When SrAs2O6 (P-31m, #162) is calculated with r2SCAN+rVV10, the average electron effective mass is 0.48 m_e.
When GaS (R-3m, #166) is calculated with r2SCAN, over all directions, the average electron effective mass is 0.40 m_e.
When SnMgO3 (R3c, #161) is calculated with r2SCAN+rVV10, the average electron effective mass is 0.33 m_e.
When Rb2WO8 (P21/c, #14) is calculated with r2SCAN+rVV10, the average electron effective mass is 16.17 m_e.
We ran r2SCAN, without spin-orbit coupling, over all directions on Ga2GeTe (I-42d, #122) and found that its average electron effective mass is 0.05 m_e.
When 2H-AlCuO2 is calculated with r2SCAN, without spin-orbit coupling, over all directions, the average electron effective mass is 0.75 m_e.
When ZnYAsO (P4/nmm, #129) is calculated with r2SCAN+rVV10, without spin-orbit coupling, over all directions, the average electron effective mass is 0.49 m_e.
We ran HSE06 with spin-orbit coupling where it matters, over all directions on olivine Cd2GeO4 and found that its average electron effective mass is 0.28 m_e. As measured, Cd2GeO4 (amorphous) has an electron mass of 0.33 m_e.
When Y3AlO6 (Cmc21) is calculated with r2SCAN+rVV10, the average electron effective mass is 0.91 m_e.
When Zn2CdMgS4 (I-4, #82) is calculated with r2SCAN+rVV10, without spin-orbit coupling, over all directions, the average electron effective mass is 0.22 m_e.
We ran r2SCAN, without spin-orbit coupling, over all directions on BeMgSi2P4 (I-4, #82) and found that its average electron effective mass is 0.39 m_e.
We ran DFT-r2SCAN on CsTbS2 (P63/mmc) and found that its average electron effective mass is 0.50 m_e.